BaSi₃P₂S₄ in P2₁ by r2SCAN+rVV10 => atomic volume 22.2 A^3/atom